shandite-type Co3Sn2S2(0001) surface, terminated by half a plane of Sn, with S beneath by r²SCAN -> average surface stress (fxx + fyy)/2 (positive in tension) 2.0 N/m
LiBaSb(10-10) surface [P63/mmc, No. 194], terminated by half a plane of Ba, with LiSb beneath by r2SCAN+rVV10 -> average surface stress (fxx + fyy)/2 (positive in tension) 0.8 N/m